{"formula": "substitutional H on an O site (H_O) in low-density amorphous InGaZnO4 (5.24 g/cm³)", "case": "charge 0, with H bonded to Zn at 1.68 Å, Zn at 1.68 Å, and 2.87 Å from the nearest O", "xc": "r²SCAN", "remark": "a learned potential made the glass", "H Bader charge [e]": -0.40}